* sapphire (Al2O3), hydrogen–oxygen complex (H_i–O_i), charge 0, spin 1/2, about C1 symmetry, nucleus: H with 1 O at 1.00 Å, part of the defect, 2.29 Å from the atom with the most spin: r2SCAN on HSE06 geometries (remark: this charge is never the stable one) A_iso(¹H) -21.2 MHz, ¹H anisotropic hyperfine constant b (A∥ = a + 2b) 18.7 MHz, net spin within the atom's Voronoi cell 0.011 electrons